{"formula": "gas-phase ligand exchange Co(tmeda)Cl2 + Al(C2H5)3 → Co(tmeda)(C2H5)Cl + Al(C2H5)2Cl", "case": "tmeda: tetramethylethylenediamine", "xc": "ωB97X-D3(BJ)", "Co-Cl distance (reacting bond in the first reactant) [Å]": 2.21, "Co-Cl Mayer bond order (reacting bond in the first reactant)": 0.85, "Hirshfeld charge on the Co in the first reactant [e]": 0.26, "Al-C distance (reacting bond in the second reactant) [Å]": 1.96, "Al-C Mayer bond order (reacting bond in the second reactant)": 1.03, "Hirshfeld charge on the Al in the second reactant [e]": 0.57}